Co4HfSc3 (Pmmm, No. 47), spins alternating (100) planes | r2SCAN (remark: doubtful: it includes the strain energy of another functional's geometry) | ΔE vs. the FM-initialized calculation: 48.69 meV per Co atom
PdTiSi (P63mc, No. 186) | r2SCAN | polycrystalline shear wave velocity: 3.236 km s⁻¹ | θ_D^el: 434.9 K
Al6InP7 (R3m, No. 160), +1% uniaxial strain along [11-20] | r2SCAN | mean atomic volume: 21 Å3/atom
Al2Ni5Mg (I4/mmm, No. 139) | PET-OMat-S (machine-learned potential) | lowest zone-center optical phonon frequency (negative if imaginary): 160.6 cm-1
ordered Hf0.5Zr0.25Ti0.25O2 (Pm, No. 6), +3% uniaxial strain along [001], other dimensions held | PBEsol | electron band mass: 1.38 mₑ
PbCa2SrTe4 (P2/m, No. 10) | PBEsol | polycrystalline shear wave velocity: 2.037 km s⁻¹ | θ_D^el: 209.8 K
ZrS3 (P21/m) | DD-RSH-CAM | calculated direct band gap: 2.222 eV; vs expt.: smallest direct gap 2.57 eV (ZrSe3 type, single crystal, E perpendicular to b, optical absorption)
Cu6SrF8 (R-3, No. 148), +0.75% biaxial strain in the (0001) plane | evGW0@r2SCAN | calculated E_g: 1.9 eV